First-principles data

Calculations on the wet-etch step in which the Ge-O bond of the SiGe oxide model Ge(OH)₃-OSi(OH)₃ is acid-hydrolyzed with aqueous H₃O⁺ (3 extra explicit H2O, [etchant] = 1 M, associative pathway) with r2SCAN-D4/SMD//B3LYP-D4 (remark: this method missed its lab check; in ωB97M-V/SMD it lies below a neighboring minimum, so is no barrier from that side; probably too high, as the hydronium must stay beside the bond) yield a first transition-state free energy referenced to the reactants at infinite separation (germanium–oxygen bond formation, 25 °C) of 37.5 kJ mol⁻¹, a TS2 free energy referenced to the free reactants (H-transfer step, T = 25 °C) of 53.2 kJ mol⁻¹ and a Gibbs free energy of TS3 (Ge-O bond cleavage and H transfer) relative to the separated reactants at 25 °C of 54.4 kJ mol⁻¹.
Calculations on the aqueous cleavage of the Si-H bond of Si(OSiH3)(SiH3)2-H (a cluster model of silicon's native oxide) by F⁻ (3 extra explicit H2O, [etchant] = 1 M, associative pathway) with PBE0-D3(BJ)/SMD//B3LYP-D4 (remark: this method missed its lab check; no saddle was found, so a constrained structure stands in for it) yield a first transition-state free energy referenced to the reactants at infinite separation (silicon–fluorine bond formation, 25 °C) of 49.4 kJ mol⁻¹.
With ωB97M-V/SMD//B3LYP-D4, we obtain for Si–Br bond rupture by F⁻(aq) in the post-halogen-etch silicon model cluster SiH₂(SiH₃)–Br (3 extra explicit H2O, [etchant] = 1 M, associative pathway) (remark: this method missed its lab check; no saddle was found, so a constrained structure stands in for it) a first transition-state free energy referenced to the reactants at infinite separation (silicon–fluorine bond formation, 25 °C) of 30.7 kJ mol⁻¹ and a Gibbs energy at 25 °C of the second transition state, where the silicon–bromine bond breaks, referenced to infinitely separated reactants of -13.5 kJ mol⁻¹.
Calculations on the SiF₃-CH₃ + H₂SO₅ reaction in water (Si–C bond oxidation, low-k OSG cluster model) (3 additional explicit water molecules, 1 M preassociated etchant, stepwise oxidation) with r2SCAN-D4/SMD//B3LYP-D4 (remark: this method missed its lab check; in ωB97M-V/SMD it lies below a neighboring minimum, so is no barrier from that side) yield a Gibbs free energy of the first transition state (Si-O bond formation and H transfer) relative to the separated reactants at 25 °C of 61.8 kJ mol⁻¹.
Calculations on the aqueous cleavage of the Ge-H bond of GeH(GeH3)2-H (a cluster model of germanium) by OH⁻ with N(CH3)4⁺ (reactants plus 3 explicit H2O, preformed etchant complex conc. 1 M, direct non-adduct route) with ωB97M-V/C-PCM//B3LYP-D4 (remark: this method missed its lab check; no saddle was found, so a constrained structure stands in for it) yield a free energy ΔG at 25 °C of the first activated complex, in which Ge-O forms as Ge-H breaks, taking the separated reactants as zero of 125.0 kJ mol⁻¹.
Calculations on the aqueous cleavage of the As-O bond of As(OH)2-OAs(OH)2 (a cluster model of the native oxide of a III-V compound of As) by acid hydrolysis with H3O⁺ (3 extra explicit H2O, [etchant] = 1 M, associative pathway) with ωB97M-V/SMD//B3LYP-D4 (remark: this method missed its lab check; in ωB97M-V/SMD it lies below a neighboring minimum, so is no barrier from that side; probably too high, as the hydronium must stay beside the bond) yield a first transition-state free energy referenced to the reactants at infinite separation (arsenic–oxygen bond formation, 25 °C) of 57.5 kJ mol⁻¹ and a ΔG_TS2 (As-O breaking + H transfer, T = 25 °C, relative to the free reactants) of 55.4 kJ mol⁻¹.
Calculations on water-induced Si–Si bond scission in the Si(OH)₃-SiH₃ cluster model of silicon in aqueous solution (neat H₂O, associative path, 6 added explicit H₂O) with PBE0-D3(BJ)/SMD//B3LYP-D4 (remark: this method missed its lab check; in ωB97M-V/SMD it lies below a neighboring minimum, so is no barrier from that side) yield a Gibbs free energy of the first transition state (Si-O bond formation and H transfer) relative to the separated reactants at 25 °C of 67.6 kJ mol⁻¹.